Computed values

Formula & Symmetry & System & Functional & Remark & Result & lab value \\
\hline
A-type Y₂O₃ & P-3m1 & (0001) face, 11.8 Å film & revPBE & - & calculated E_g (direct) 4.251 eV & bulk Y2O3 (cubic, Ia-3): band gap = 5.6 eV \\
Zr₃N₂ & R-3c & - & PET-MAD-S 1.6 (machine-learned potential) & - & mean atomic volume 14.5 A^3/atom & - \\
NaHS & P21/m & neutral Na vacancy, 36-atom cell & DFT (r2SCAN) & - & cell spin magnetic moment 0.992 Bohr magnetons; maximum local spin moment 0.086 Bohr magnetons & - \\
beta′-AuZn & - & - & DFT (PBEsol) & doubtful: it includes the strain energy of another functional's geometry & E_f -0.20 eV/atom & formation enthalpy = -46.1 kJ/mol (298 K) \\
spinel CdGa2O4 & Fd-3m & neutral O vacancy, 28-atom cell, from the pure elements & DFT (PBEsol) & - & defect formation energy 3.85 eV & - \\
Al₂CO & R3m & (11-20) face, 6.5 Å film & DFT (PBE) & doubtful: it includes the strain energy of another functional's geometry & surface energy per unit area 1.35 J/m^2 & - \\
CuPt-ordered GaAlAs2 & R3m & (11-20) surface, 16.1 Å film & MS2 & - & ionization potential (IP) 5.37 eV & - \\
Hf₃S₅Te & - & two-dimensional (2D) nanosheet & hybrid DFT (HSE06) & - & ionization potential (IP) 6.39 eV & - \\
LiCr₃O₈ & Pnnm & neutral Cr vacancy (V_Cr) (4-fold site), 48-atom cell & DFT (r2SCAN) & not the ground state; doubtful & cell spin magnetic moment 8 Bohr magnetons & - \\
InGaPAs & R3m & substitutional Sn on the P site (Sn_P) (next to 1 Ga and 3 In), 1 in 8 & DFT (PBE) & - & substitutional energy 1.82 eV & - \\
2H-SiC & - & - & PBE0@PBE & - & calculated E_g 3.82 eV & band gap = 3.2 eV (2H) \\
VW & Cmmm & - & PET-OMAD-S (machine-learned potential) & - & mean atomic volume 14.4 A^3/atom & - \\